- CaI2 (#164): SCAN cell length a 4.504 Å, unit-cell edge length c 7.168 Å [experimental value: a = 4.48 Å (CdI2 type)]